Calculated properties

DFT (r2SCAN) gives O2 Zr3 in R3̄c a plasma energy of 1.63 eV, a √⟨v_F²⟩ of 3.04 ×10⁵ m/s, a ρλ of 60.2 ×10⁻¹⁶ Ω m², an ω_p,min of 1.46 eV, an ω_p,max of 1.92 eV and a resistivity–mean free path product along the best axis of 42.5 ×10⁻¹⁶ Ω m².